{"compound": "BaCeN2", "space_group": "P63/mmc", "system": "(11-20) surface, 5.5 Å film", "method": "r2SCAN", "EA [eV]": 1.23}